Simulation summary

r²SCAN gives B2 TaRu a net magnetization of 0.3 μB per atom.
r²SCAN predicts that Sc2TiO5 (Cmcm) has a net magnetization of 0.0 μB per atom.
HSE06 gives AgBi5S8 (F-43m) a net magnetization of 0.0 μB per atom.
r²SCAN gives Y2MnRu3 (P63/mmc) a net magnetization of 0.4 μB per atom.